First-principles data

At the r²SCAN level, a (0001)-oriented Mg5 Pd2 surface [P6_3/mmc, hexagonal] (top layer Mg, then 3 Mg and, on the other side, top layer 3 Mg, then Mg3Pd4) shows an averaged surface energy E_surf of 0.89 J/m^2 and a mean direction-averaged surface stress (tensile positive) of 1.4 N/m. According to r²SCAN, a (101)-oriented Ba4 O12 Ti1 Zr3 surface [P4/mmm, tetragonal] (top layer half a plane of BaO, then TiO2 and, on the other side, top layer half a plane of BaO, then ZrO2, BaO and ZrO2) has an averaged surface energy E_surf of 1.13 J/m^2 and a mean direction-averaged surface stress (tensile positive) of 0.5 N/m. At the r²SCAN level, the (11-20) surface of Zr9Mo4O3 [P63/mmc] (ending in Zr over 2 Zr and, on the other side, ending in Mo over Zr3Mo2O) shows an averaged surface energy E_surf of 2.01 J/m^2 and a mean direction-averaged surface stress (tensile positive) of 2.1 N/m. According to r2SCAN+rVV10, a (10-11)-oriented rubidium magnesium trichloride surface [P6_3/mmc, hexagonal] (top layer Rb (out of RbCl), then RbCl3, RbCl and Mg and, on the other side, top layer Cl (out of RbCl), then Mg, 2 Cl, Mg, RbCl3, Mg, 2 Cl, Mg, RbCl and RbCl3) has an averaged surface energy E_surf of 0.38 J/m^2, an occupied surface-state energy relative to the VBM of 0.56 eV, an unoccupied surface-state position below the conduction band edge of 0.39 eV and a mean direction-averaged surface stress (tensile positive) of 0.1 N/m. According to r²SCAN, the (011) surface of MgZnRhO4 [Imma] (ending in Rh over Zn and, on the other side, ending in Zn over 3 O) has an averaged surface energy E_surf of 2.23 J/m^2 and a mean direction-averaged surface stress (tensile positive) of -1.7 N/m. At the r²SCAN level, the (10-10) surface of AlB2-type ScB2 [P6/mmm] (ending in Sc over B and, on the other side, ending in B over B) shows an averaged surface energy E_surf of 3.33 J/m^2 and a mean direction-averaged surface stress (tensile positive) of 0.2 N/m. At the r²SCAN level, a (010)-oriented Ge1 O6 V2 surface [P-1, triclinic] (top layer O, then O and V and, on the other side, top layer O, then Ge) shows an averaged surface energy E_surf of 0.53 J/m^2 and a mean direction-averaged surface stress (tensile positive) of -1.5 N/m. At the r²SCAN level, a (10-11)-oriented Ru4 Sb1 Zr3 surface [R-3m, rhombohedral] (top layer Sb, then Ru and, on the other side, top layer Ru, then Zr, Ru, Zr, Ru and Zr) shows an averaged surface energy E_surf of 1.93 J/m^2 and a mean direction-averaged surface stress (tensile positive) of 2.5 N/m.